DFT results

tetragonal STO, (H_{i}–V_{Sr}) defect complex, charge 0, spin 1/2, about C1 symmetry, nucleus: Ti with 6 O at 1.84 to 2.10 Å, 2.06 Å from the atom with the most spin by PBEsol on HSE06 geometries (remark: this charge is never the stable one; some of the distortion may be the host's own) -> isotropic HFCC of titanium-47 2.18 MHz, dipolar hyperfine constant T for ⁴⁷Ti (A∥ = a_iso + 2T) -0.10 MHz, e²qQ/h of ⁴⁷Ti -9.16 MHz, Voronoi spin population of the atom -0.022 electrons
HfO2 (Pca21), interstitial H next to interstitial H, charge 0, C1 symmetry, local vibrational mode: the 3rd highest of 4, mainly a rattling of the whole H2 molecule by HSE06 at r²SCAN's lattice -> harmonic frequency ω 979 1/cm